ordered Sn0.5Ge0.5S0.25Se0.25Te0.5 [R3m] was studied in PET-OMat-S (machine-learned potential), where its volume equals 27.6 Å³/atom. Within MS2, Pt3Ni [P4/nmm] is found to have a magnetic moment of 0.27 μB/atom. Rb2O [Pnma] was studied in DD-r²SCANH, where its theoretical band gap equals 4.48 eV. Within r2SCAN, CuAg2SiSTe3 [Cm] is found to have a volume of 26.2 Å³/atom.